{"formula": "Zn2SnO4", "sg": "R-3", "experiment": "Zn2SnO4 (spinel, Fd-3m): density 6.393 g/cm³ (X-ray density)", "xc": "r²SCAN", "mass per unit volume [g/cm^3]": 5.75, "energy above the convex hull of competing phases [meV per atom]": 125, "atomization energy per atom [eV atom⁻¹]": 4.12}
{"formula": "OTi", "sg": "P-62m", "xc": "G0W0@r2SCAN", "hot-electron lifetime at 2 eV (G0W0) [fs]": 5.16, "electron IMFP at 2 eV (G0W0) [nm]": 0.7, "electron IMFP at 5 eV (G0W0) [nm]": 0.4, "hot-hole lifetime at 2 eV (G0W0) [fs]": 8.2, "hot-hole inelastic mean free path λh at 2 eV from one-shot GW [nm]": 1.8}
{"formula": "CaLaMgTaO6", "sg": "P21", "xc": "HSE06", "theoretical Eg [eV]": 6.02}
{"formula": "LiSb4Te7", "sg": "P-3m1", "xc": "r²SCAN", "current spin polarization P (majority minus minority) [%]": 0.00, "minimum plasma energy ħω_p over all directions [eV]": 1.38, "highest Drude plasma frequency along any direction [eV]": 2.01, "ρλ figure of merit [10⁻¹⁶ Ω m²]": 56.5, "minimum ρλ over the transport axes [10⁻¹⁶ Ω m²]": 48.0, "resistivity–mean free path product along the least favorable axis [10⁻¹⁶ Ω m²]": 87.4}
{"formula": "orthorhombic CaVO3", "sg": "Pnma", "xc": "r²SCAN", "lowest plasma energy ħω_p over all polarisations [eV]": 2.04, "second-highest principal plasma energy divided by the highest": 0.86, "solar absorptance of a flat surface [%]": 70, "T_vis (daylight, 200 nm thick film) [%]": 59, "plasmonic FOM (−Re ε/Im ε) at 555 nm": 0.00, "reflectivity R(λ = 555 nm) [%]": 15}
{"formula": "AgIn5S8", "sg": "F-43m", "experiment": "Ag0.5In2.5S4 (alloy, spinel, Fd-3m): density 4.92 g/cm³ (X-ray density)", "xc": "r²SCAN", "mass per unit volume [g/cm^3]": 4.84, "energy above the convex hull of competing phases [meV per atom]": -13, "atomization energy per atom [eV atom⁻¹]": 3.46}
{"formula": "Ba3O5Ti", "sg": "I4/mcm", "xc": "MPB, on r2SCAN with the gap of HSE06", "minimum wavelength for anomalous GVD in a waveguide [nm]": 626}
{"formula": "SrAgP", "sg": "P63/mmc", "xc": "r²SCAN", "shear modulus μ [GPa]": 39, "Young's modulus [GPa]": 98}
{"formula": "Ca2Mg2CuP3", "sg": "P63/mmc", "xc": "an optimally tuned hybrid (PBE-based)", "tuned fraction of short-range exact exchange [%]": 21.5, "quadratic spread of the Wannier function used to tune the functional [Å²]": 3.35}
{"formula": "MgIn2Te4", "sg": "I-4", "xc": "r2SCAN+rVV10", "theoretical Kane energy at the minimum direct band gap [eV]": 6.98}
{"formula": "Zr3N2", "sg": "R-3c", "xc": "r²SCAN", "300 K resistivity of 8-nm-wide square nanowires from r2SCAN, corrected for spin-orbit interaction where applicable [μΩ cm]": 42.0, "electron Drude lifetime τD at T = 300 K from r2SCAN, with spin–orbit correction if any [fs]": 11.6, "ρph(77 K) from Ziman's formula (r2SCAN, with any SOC correction) [μΩ cm]": 4.45, "ωp (r2SCAN + SOC correction, if any) [eV]": 3.08, "relative increase in electron-phonon resistivity with temperature at 300 K in r²SCAN (spin-orbit correction included, if any) [% per K]": 0.415, "resistivity along the most resistive direction divided by that along the least resistive (r²SCAN, any spin-orbit correction included)": 1.87}
{"formula": "OPYZn", "sg": "P4/nmm", "xc": "r²SCAN", "κL along the highest-κ direction at 300 K (r2SCAN, BTE) [W/(m K)]": 9.65, "κL(isotopically pure)/κL(natural) − 1 (r2SCAN, 300 K) [%]": 1.42}